Simulation summary

MnFe7 (Im-3m) by DFT (r2SCAN) => magnetic moment 2.78 μB/atom
CuCr(PO4)2 (P21/m) by r²SCAN+U => elastic stiffness C46 8.0 GPa
intermetallic MgRh5 (Cmmm) by DFT (r2SCAN) => mean atomic volume 14.1 A^3/atom
ScHfZn2 (P4/mmm) by DFT (r2SCAN) => elastic stiffness C11 128 GPa, elastic stiffness C12 81.0 GPa, elastic stiffness C13 89.6 GPa, elastic stiffness C33 130 GPa, elastic stiffness C44 81.3 GPa, elastic stiffness C66 81.1 GPa
Sr5Zn2 (C2/c) by DFT (r2SCAN) => mean atomic volume 41.8 A^3/atom
Pd5Pt4Zn (Pmmm) by DFT (r2SCAN) => shortest Pd–Pd bond length 2.67 Å, shortest Pd–Zn bond length 2.73 Å, shortest Pt–Zn bond length 2.74 Å, shortest Pd–Pt bond length 2.76 Å
intermetallic HfPt2Ag (I4/mmm) by DFT (r2SCAN) => mean atomic volume 16.6 A^3/atom
Ca2ScMoO6 (calcium scandium molybdenum oxide) (C2/m) by r²SCAN+U => bulk modulus divided by modulus of rigidity 2.03, speed of longitudinal sound waves 7.96 km s⁻¹, S-wave velocity V_S 4.34 km s⁻¹, average elastic wave velocity v_m 4.84 km s⁻¹, θ_D 627 K, amorphous limit of the lattice thermal conductivity 1.8 W/(m K)
NiPd6Zn5 (Cmmm) by DFT (r2SCAN) => heat of formation -0.50 eV/atom
intermetallic Hf4MoPd (P4/mmm) by DFT (r2SCAN) => ⟨q_Bader⟩(Hf) 0.69 e, ⟨q_Bader⟩(Mo) -1.19 e, ⟨q_Bader⟩(Pd) -1.58 e
intermetallic SrLa2Pt2 (P4/mbm) by DFT (r2SCAN) => ρλ product along the least favorable axis 22.5 ×10⁻¹⁶ Ω m²
intermetallic Ti3Ga5 (Cmcm) by DFT (r2SCAN) => real part ε_1 of the complex permittivity for 633 nm light 3.6, Im(ε) at 633 nm 19
Ni3Mn2CrP6O24 (P1) by r²SCAN+U => magnetization 0.39 T, P(E_F) 100 %
CaFe4(PO4)4 (P-1) by r²SCAN+U shifted to the HSE06 gap => calculated absorption onset relative to the band gap 1.12 eV, energy at which direct absorption first reaches 10 per micrometre 3.57 eV, 589 nm absorption coefficient due to k-conserving transitions 0.31 per μm, photovoltaic efficiency limit of a 0.5 μm film from direct optical transitions 7.1 %
intermetallic MnCu6Zn (P-6m2) by DFT (r2SCAN) => magnetic moment 0.00 μB/atom
intermetallic Pd7Cu4In (P-1) by DFT (r2SCAN) => ⟨q_Bader⟩(Pd) -0.25 e, ⟨q_Bader⟩(Cu) 0.23 e, ⟨q_Bader⟩(In) 0.82 e
intermetallic Pd3Zn2Al (P-3m1) by DFT (r2SCAN) => orbital-resolved DOS at E_F for Pd 4d (eV⁻¹ per Pd atom) 0.26, orbital-resolved DOS at E_F for Zn 3d (eV⁻¹ per Zn atom) 0.009, orbital-resolved DOS at E_F for Al 3p (eV⁻¹ per Al atom) 0.54
intermetallic Sr2Pt2Sn (C2/c) by DFT (r2SCAN) => shear modulus G 31.6 GPa, Young modulus 82.6 GPa, ν 0.31, mass density 9.06 g cm⁻³, bulk modulus B 70.5 GPa, universal anisotropy 0.18
K2Cu2PdBr6 (potassium copper palladium bromide) (C2/m) by r²SCAN+rVV10 => mean atomic volume 27.3 A^3/atom
Co3NiRh4 (I4/mmm) by DFT (r2SCAN) => small-sphere absorption in water over the 400–700 nm range 10 μm²/μm³, small-sphere absorption in water over the 700–1350 nm range 3.2 μm²/μm³
LiGe (lithium germanide) (I4_1/a) by DFT (r2SCAN) => magnitude of e²qQ/h at the Ge site 48.8 MHz, highest zero-field quadrupole resonance frequency of the Ge nuclei 8.12 MHz
Ir2BaGeP (I4mm) by DFT (r2SCAN) => B_0 95 GPa
intermetallic LaPdCuGa2 (P4/nmm) by DFT (r2SCAN) => 3d orbital population per Cu atom (occupied states) 9.7, band center ε_3d − E_F of occupied Cu states -3.18 eV, 4s orbital population per Ga atom (occupied states) 1.2, band center ε_4s − E_F of occupied Ga states -6.41 eV, 4p orbital population per Ga atom (occupied states) 2.2, band center ε_4p − E_F of occupied Ga states -2.48 eV
intermetallic AgInGa4 (C2/m) by DFT (r2SCAN) => unscreened intraband plasma energy 6.41 eV, minimum Drude plasma frequency over polarization directions 5.37 eV, lowest plasmon frequency 12.72 eV, plasmonic quality factor −ε_1/ε_2 at 633 nm 1.2, solar absorptance α_s (opaque) 16 %, luminous transmittance T_lum for a 10 nm thin film 11 %
SrCo2Ge2 (strontium cobalt germanide) (I4/mmm) by DFT (r2SCAN) => DOS at E_F 0.29 per eV per atom
Sr3Rh4Sb4 (strontium rhodium antimonide) (I-43m) by DFT (r2SCAN) => small-sphere absorption in water over the 400–700 nm range 19 μm²/μm³, small-sphere absorption in water over the 700–1350 nm range 6.5 μm²/μm³
Sr3SnS4 (strontium tin sulfide) (Pmm2) by r²SCAN+rVV10 => bandgap pressure coefficient α_P -61.8 meV/GPa, calculated volumetric deformation potential of the energy gap 3.21 eV, calculated slope of the minimum direct gap vs. ln(V/V_0) 3.18 eV, bulk modulus B 51.9 GPa
Y3NiGe3 (yttrium nickel germanide) (C2/m) by DFT (r2SCAN) => ω_p 2.34 eV, RMS Fermi velocity 2.97 ×10⁵ m/s, bulk resistivity × electron mean free path 28.1 ×10⁻¹⁶ Ω m², plasma frequency along the direction where it is lowest 2.13 eV, ω_p,max 2.66 eV, resistivity scaling figure of merit ρλ for the best axis 21.9 ×10⁻¹⁶ Ω m²
Y2CSb (R-3m) by DFT (r2SCAN) => DOS at E_F 0.26 per eV per atom
Cm2(CN2)NCl (Cmmm) by hybrid DFT (HSE06) => calculated minimum direct band gap 2.64 eV, calculated E_g^SOC 2.48 eV
intermetallic TiRhGa2 (Cmcm) by DFT (r2SCAN) => Im ε_inter at ħω = 0.5 eV 30, Im ε_inter at ħω = 0.75 eV 31, Im ε_inter at ħω = 1 eV 43, Im ε_inter at ħω = 1.25 eV 35, Im ε_inter at ħω = 1.5 eV 22, Im ε_inter at ħω = 2 eV 19
Rb2Ce(BO3)2 (R-3m) by r²SCAN shifted to the HSE06 gap => RI (long-wavelength limit) 1.78, high-frequency dielectric constant ε_∞ 3.18, refractive index n (λ = 589 nm) 1.84, long-wavelength birefringence 0.123, refractive-index anisotropy at 589 nm 0.146, Abbe value 18